DFT results

Calculations on Ge₂IrPt (Pmc2₁, No. 26) with GGA-PBE yield a unit-cell edge length a of 3.723 angstrom, a cell parameter along the b axis of 6.273 angstrom, a length of lattice vector c of 5.597 angstrom, a mass per unit volume of 13.53 g/cm³, a mean distance to the closest neighbouring atom of 2.489 angstrom and a shortest interatomic distance of 2.488 angstrom.

Calculations on a Cd substitutional on Al (Cd_Al) (site 1 of 2) in aluminum fluoride (AlF₃) (Cmcm, No. 63) (1 in every 6 substituted) with GGA-PBEsol yield a unit-cell edge length a of 7.107 angstrom, a cell parameter along the b axis of 12.20 angstrom, a length of lattice vector c of 7.238 angstrom, a doped-site bond distance d_avg, averaged over the 6 nearest neighbours of 2.115 angstrom and a relative variation of the volume per atom of 4.181 %.

With r²SCAN, we obtain for N₂VW (Imm2, No. 44) a unit-cell edge length a of 2.813 angstrom, a cell parameter along the b axis of 5.491 angstrom and a length of lattice vector c of 4.851 angstrom.

Calculations on an O substitutional on N (O_N) (site 1 of 3) in B₂NP (Cm, No. 8) (1 in every 8 substituted) with GGA-PBE yield a unit-cell edge length a of 10.40 angstrom, a cell parameter along the b axis of 5.807 angstrom, a length of lattice vector c of 5.888 angstrom, a doped-site bond distance d_avg, averaged over the 4 nearest neighbours of 1.840 angstrom and a relative variation of the volume per atom of -0.908 %.

With r²SCAN, we obtain for Al₂B₃InSb₆ (Cm, No. 8) a unit-cell edge length a of 7.042 angstrom, a cell parameter along the b axis of 12.20 angstrom, a length of lattice vector c of 7.244 angstrom, a mass per unit volume of 5.255 g/cm³, a mean distance to the closest neighbouring atom of 2.405 angstrom and a ∠(a, c) of the conventional cell of 108.9 deg.

With GGA-PBE, we obtain for Zr substituting for Sc (site 1 of 2) in Sc4AlInN6 (C2/m) (1 in 8) a unit-cell edge length a of 16.38 angstrom, a cell parameter along the b axis of 3.185 angstrom, a length of lattice vector c of 5.525 angstrom, a doped-site bond distance d_avg, averaged over the 6 nearest neighbours of 2.229 angstrom and a relative variation of the volume per atom of 0.577 %.

With GGA-PBE, we obtain for a Mn substitutional on Ni (Mn_Ni) (site 1 of 2) in CoNi₃Si₈ (Pmmm, No. 47) (1 in every 6 substituted) a unit-cell edge length a of 3.806 angstrom, a cell parameter along the b axis of 5.433 angstrom, a length of lattice vector c of 7.626 angstrom, a doped-site bond distance d_avg, averaged over the 8 nearest neighbours of 2.326 angstrom and a relative variation of the volume per atom of -0.252 %.

With PBE+D3(BJ), we obtain for Br substituting for Se (site 2 of 3) in HfSnSSe3 (P3m1) (16.7% Br) a unit-cell edge length a of 3.730 angstrom, a length of lattice vector c of 12.15 angstrom, a doped-site bond distance d_avg, averaged over the 3 nearest neighbours of 2.787 angstrom and a relative variation of the volume per atom of 0.069 %.